DFT results

compound & space group & case & functional & remark & result \\
\hline
α-aluminium oxide & R$\bar{3}$c & point defect $\mathrm{As_{O}}$, charge +5, As relaxed off the site, like an interstitial beside a vacancy & DFT-PBEsol & its small supercell probably lowers the symmetry; rough, as an atom is too loosely held to be harmonic & on-site spring constant k$_{min}$ of arsenic in the most compliant direction 5.9 eV/Å²; intermediate principal on-site spring constant k$_{mid}$ of arsenic 31.7 eV/Å²; on-site spring constant k$_{max}$ of arsenic in the direction of greatest stiffness 33.9 eV/Å² \\
NF$_3$ adsorbate on a bare germanium (100) substrate, p(2×2) buckled-dimer surface & - & coverage 0.78 per nm², reacted: split into NF2 (on Ge) and F (on Ge), 1 F-N bond opened & RPBE-D3//r2SCAN+rVV10 & the same calculation in r2SCAN+rVV10 missed its lab check; other products may be lower & energy change on reactive adsorption of the gas-phase molecule (negative if exothermic) -2.98 eV \\
β-Si3N4(0001) with 6.0 NH2 and 6.0 NH per nm² & - & etch step (*N)SnF3 + H2O(g) → *NH + SnF3(OH)(g) (H2O breaking the last Sn-N back bond; once the site has reacted with 2 HF; Sn in place of the reacting Si atom; the site also has a dative bond to *NH; the site also has a dative bond to *NH2), 1.50 nm² cell & HSE06-D3(BJ)//r2SCAN+rVV10 & r2SCAN+rVV10 missed its lab check on barriers & intrinsic activation barrier (referenced to the adsorbed reactants) 1.54 eV; barrier height relative to the separated reactants 1.01 eV; activation energy of the reverse reaction starting from the adsorbed products 1.84 eV; ΔE$_{overall}$ (maximum of later-state minus earlier-state energy, incl. desorption) 2.48 eV \\
Si$_{22}$C$_{22}$O$_{33}$H$_{66}$ supercell representing low-k OSG (SiCOH) with one terminal methyl per Si & - & reaction Si-CH3 + HCl → Si-Cl + CH4 of one molecule with one Si-CH3 bond, at one 1.84 Å bond picked for a low transition state, with the attacked Si bonded to 3 O and 1 C, and the leaving C to 3 H and 1 Si at angles of 111°, 111° and 112° to the bond, with the molecule beside it, before it reacts & r2SCAN+rVV10 & the glass is a bond-switching model & Si–C distance for the scissile bond (attacked to departing atom) 1.83 Å; r(Si_attacked–Cl_molecule) 3.79 Å; Cl(molecule)–H(transferred) distance 1.31 Å; distance of the transferred hydrogen atom from the leaving carbon atom 3.26 Å \\
amorphous phase of In-Ga-Zn-O with 2:1:1 cation stoichiometry & - & Ga atom (neighbours O at 1.78, 1.79 and 1.82 Å; H at 1.71 Å; nearest metal In at 3.14 Å; 1.71 Å from the defect) at an O vacancy holding one H (charge +1; as H on metal; the missing O was bonded to 3 In and 1 Ga; nearest metals In at 2.0 Å, Ga at 2.0 Å, In at 2.7 Å, In at 3.3 Å and Ga at 3.6 Å) & HSE06 on r2SCAN geometries & such values missed their lab check; a learned potential made the glass & ⁷¹Ga NMR quadrupolar coupling parameter C_Q 22.7 MHz; η$_Q$ 0.29 \\
diamond cubic elemental silicon & Fd$\bar{3}$m & $\mathrm{Al_{Si}}$–$\mathrm{Al_{Si}}$ complex, charge -1, spin 1/2, about D3d symmetry, nucleus: Si with 4 Si at 2.35 to 2.36 Å, 7.59 Å from the atom with the most spin, mean of 6 alike & PBEsol on HSE06 geometries & the isotropic part lacks core polarization & isotropic hyperfine interaction with the ²⁹Si nucleus -2.74 MHz; axial spin-dipolar term b of the ²⁹Si A-tensor (A∥ = a$_{iso}$ + 2b) -1.05 MHz \\
ZrO$_2$:Sc (Pca2₁, 6.25% cation-site substitution, 1.56% of O sites vacant for charge balance) & - & stress-free, one quasi-random Zr30Sc2O63 cell, lowest unconstrained path found for polarization reversal in 32 formula units & HSE06 on r2SCAN+rVV10 geometries & - & theoretical E$_g$ (at the transition state) 5.4 eV \\
vapor-phase oxidative addition (OA) step RhCl(CO) + HI → RhHClI(CO) & - & - & CCSD(T)//ωB97X-D3(BJ) & the same calculation in ωB97M-V missed its lab check on transition metals' reaction enthalpies & enthalpy change from reactants to products at 298 K -151.1 kJ/mol \\